Simulation summary

[rev-vdW-DF2] subsurface O interstitial in Al3Sc(111) (Al/Sc termination), O areal density 1.1 nm⁻², energetically preferred site in the top 2.15 Å of the solid: maximum atomic displacement d_max in the host = 0.38 Å, elastic strain energy stored in the host lattice = 0.49 eV
[rev-vdW-DF2] subsurface interstitial Cl under the Pt(111) surface, 2.1 Cl atoms/nm², most stable site 2.15 to 4.3 Å deep (remark: a host atom moved far off its site): maximum atomic displacement d_max in the host = 1.42 Å, elastic strain energy stored in the host lattice = 5.22 eV
[rev-vdW-DF2] subsurface N_i in CuAl2(001) (θ phase, Al termination), N: 1.4 at./nm², strongest-binding site 2.15–5 Å deep: maximum atomic displacement d_max in the host = 0.17 Å, elastic strain energy stored in the host lattice = 0.28 eV
[rev-vdW-DF2] interstitial O in the subsurface of Si-terminated CoSi2(111), adsorbate density 4.0 O nm⁻² (2/cell), lowest-energy subsurface position of the weakest-bound atom for depths down to 2.58 Å, remaining adsorbates on the surface: greatest distance moved by a host atom under the combined influence of the cell's O atoms = 0.73 Å, energy needed to deform the host lattice to accommodate all O atoms in the cell = 2.18 eV
[rev-vdW-DF2] interstitial hydrogen beneath the stepped Mo(321) surface, H: 1.8 at./nm², strongest-binding site 2.15–4.3 Å deep: maximum atomic displacement d_max in the host = 0.09 Å, elastic strain energy stored in the host lattice = 0.19 eV
[rev-vdW-DF2] interstitial F in the Ir(111) subsurface, least tightly bound of 6 adsorbed F per cell (10.3 per nm²), incorporated at its most favorable site 2.15 to 4.3 Å into the slab, with the others kept on the surface: greatest distance moved by a host atom under the combined influence of the cell's F atoms = 0.75 Å, energy needed to deform the host lattice to accommodate all F atoms in the cell = 3.58 eV
[rev-vdW-DF2] sulfur atom adsorbed on the Al/Ir termination of IrAl(110), 2.0 × 10¹⁴ S atoms/cm², lowest-energy position: maximum atomic displacement d_max in the host = 0.16 Å, elastic strain energy stored in the host lattice = 0.34 eV
[rev-vdW-DF2] interstitial H in the Rh(111) subsurface, adsorbate density 10.6 H nm⁻² (6/cell), lowest-energy subsurface position of the weakest-bound atom for depths down to 2.15 Å, remaining adsorbates on the surface: greatest distance moved by a host atom under the combined influence of the cell's H atoms = 0.10 Å, energy needed to deform the host lattice to accommodate all H atoms in the cell = 0.20 eV
[rev-vdW-DF2] transition state for Cl penetration into the Al-terminated RuAl(100) surface, 1.4 chlorine atoms nm⁻², on the path linking the energetically preferred shallow (≤ 2.15 Å) and deeper (2.15–4.3 Å) subsurface positions (remark: the saddle leads to a state with a displaced host atom): maximum atomic displacement d_max in the host = 1.52 Å, elastic strain energy stored in the host lattice = 5.10 eV
[rev-vdW-DF2] F(ads) on the Cu (111) facet, 2.0 × 10¹⁴ F atoms/cm², lowest-energy position: maximum atomic displacement d_max in the host = 0.08 Å, elastic strain energy stored in the host lattice = 0.08 eV
[rev-vdW-DF2] subsurface interstitial F under the Si-terminated C54-TiSi2(111) surface, axes a < b < c, 1.5 F atoms/nm², most stable site up to 2.15 Å deep (remark: the clean surface is partly reconstructed): maximum atomic displacement d_max in the host = 0.87 Å, elastic strain energy stored in the host lattice = 1.58 eV
[rev-vdW-DF2] transition state for H penetration into the Pd(100) surface, 1.6 H atoms per nm², between the lowest-energy surface and subsurface (depth ≤ 2.15 Å) sites: maximum atomic displacement d_max in the host = 0.22 Å, elastic strain energy stored in the host lattice = 0.21 eV
[rev-vdW-DF2] atomic P on the ferromagnetic Co(0001) surface, 2.1 P atoms/nm², most stable site: maximum atomic displacement d_max in the host = 0.07 Å, elastic strain energy stored in the host lattice = 0.08 eV
[rev-vdW-DF2] interstitial oxygen beneath the stepped Ru(10-15) surface, O areal density 1.0 nm⁻², energetically preferred site in the top 2.15 Å of the solid: maximum atomic displacement d_max in the host = 0.50 Å, elastic strain energy stored in the host lattice = 1.93 eV
[rev-vdW-DF2] interstitial P in the subsurface of Al-terminated Al3Ta(110), P: 1.4 at./nm², strongest-binding site 2.15–5 Å deep (remark: metastable, as a structure with a displaced host atom lies over 1 eV lower): maximum atomic displacement d_max in the host = 0.59 Å, elastic strain energy stored in the host lattice = 3.20 eV
[rev-vdW-DF2] subsurface C interstitial in CoAl(110) (Al/Co termination), C: 1.5 at./nm², strongest-binding site 2.15–4.3 Å deep (remark: a whole plane shifted sideways, so it may depend on the slab's size): maximum atomic displacement d_max in the host = 0.67 Å, elastic strain energy stored in the host lattice = 1.74 eV
[rev-vdW-DF2] interstitial C in the subsurface of Si-terminated PtSi(011), axes b < a < c, 1.3 C atoms/nm², most stable site 2.37 to 4.73 Å deep: maximum atomic displacement d_max in the host = 0.98 Å, elastic strain energy stored in the host lattice = 2.21 eV
[rev-vdW-DF2] C in-diffusion saddle point for the mixed Al–Rh termination of RhAl(110), 1.3 carbon atoms nm⁻², on the path linking the energetically preferred shallow (≤ 2.15 Å) and deeper (2.15–4.3 Å) subsurface positions: maximum atomic displacement d_max in the host = 0.49 Å, elastic strain energy stored in the host lattice = 1.64 eV
[rev-vdW-DF2] silicon atom adsorbed on the Al/Ni termination of NiAl(110), 1.4 × 10¹⁴ Si atoms/cm², lowest-energy position: maximum atomic displacement d_max in the host = 0.12 Å, elastic strain energy stored in the host lattice = 0.11 eV
[rev-vdW-DF2] subsurface interstitial C under the Si-terminated NiSi2(111) surface, 2.0 C atoms/nm², most stable site up to 2.58 Å deep: maximum atomic displacement d_max in the host = 1.16 Å, elastic strain energy stored in the host lattice = 1.40 eV
[rev-vdW-DF2] fluorine atom adsorbed on the Ni/Si termination of NiSi(111), axes b < a < c, 1.3 F atoms/nm², most stable site: maximum atomic displacement d_max in the host = 0.07 Å, elastic strain energy stored in the host lattice = 0.05 eV
[rev-vdW-DF2] transition state for diffusion of H into the Si-terminated tetragonal MoSi2(112) surface, weakest-bound atom of a 9.7 atoms/nm² H adlayer (8 per supercell), between its preferred adsorption site and its preferred subsurface site in the top 2.15 Å, others still adsorbed: greatest distance moved by a host atom under the combined influence of the cell's H atoms = 0.52 Å, energy needed to deform the host lattice to accommodate all H atoms in the cell = 1.13 eV
[rev-vdW-DF2] transition state for H penetration into the Si-terminated TaSi2(10-12) surface, 1.0 hydrogen atoms nm⁻², on the path linking the energetically preferred shallow (≤ 2.15 Å) and deeper (2.15–4.3 Å) subsurface positions: maximum atomic displacement d_max in the host = 0.46 Å, elastic strain energy stored in the host lattice = 0.61 eV